compound	symmetry	experiment	theory	result
tetragonal Hg<sub>4</sub>S<sub>3</sub>Te	P-4m2, no. 115	-	r2SCAN meta-GGA	mass density 7.543 g cm⁻³; mean NN distance 2.612 Å; length of lattice vector a 4.328 Å; lattice parameter c 12.06 Å; average distance from the Hg site to its 4 nearest neighbors 2.640 Å
monoclinic Hf<sub>3</sub>TiN<sub>4</sub>Br<sub>4</sub>	Pm, no. 6	-	r²SCAN+D3(BJ)	mass density 7.454 g cm⁻³; mean NN distance 2.316 Å; length of lattice vector a 6.165 Å; cell parameter along the b axis 3.566 Å; lattice parameter c 9.929 Å; β angle of the conventional unit cell 101.9 °
triclinic MgSc<sub>2</sub>SeS<sub>2</sub>Te	P1, no. 1	-	r2SCAN meta-GGA	mass density 3.063 g cm⁻³; mean NN distance 2.516 Å; length of lattice vector a 5.914 Å; cell parameter along the b axis 6.025 Å; lattice parameter c 7.112 Å; average distance from the Sc site to its 4 nearest neighbors 2.564 Å
tetragonal Mg<sub>6</sub>Zn<sub>2</sub>N	P4/mmm, no. 123	-	r2SCAN meta-GGA	mass density 3.103 g cm⁻³; mean NN distance 2.467 Å; length of lattice vector a 4.254 Å; lattice parameter c 8.591 Å; average distance from the Mg site to its first coordination shell 2.820 Å
tetragonal AgAsN<sub>2</sub>	I-42d, no. 122	-	r2SCAN meta-GGA	mass density 6.837 g cm⁻³; mean NN distance 1.942 Å; length of lattice vector a 5.073 Å; lattice parameter c 7.959 Å; mean As–neighbor distance (4 nearest neighbors) 1.799 Å
rhombohedral CaPbSe<sub>2</sub>	R-3m, no. 166	-	r2SCAN meta-GGA	mass density 5.994 g cm⁻³; mean NN distance 3.013 Å; length of lattice vector a 4.282 Å; lattice parameter c 21.21 Å; average distance from the Ca site to its 6 nearest neighbors 2.985 Å
trigonal TaVN<sub>2</sub>	P31m, no. 157	-	DFT (PBEsol)	mass density 10.60 g cm⁻³; mean NN distance 2.002 Å; length of lattice vector a 5.044 Å; lattice parameter c 5.544 Å; average distance from the V site to its first coordination shell 2.025 Å
Bi2Pt	Fm-3m	Bi2Pt (pyrite, Pa-3): density 13.526 g/cm³ (298 K)	r2SCAN meta-GGA	mass density 12.85 g cm⁻³; mean NN distance 2.952 Å; length of lattice vector a 6.817 Å; average distance from the Pt site to its 8 nearest neighbors 2.952 Å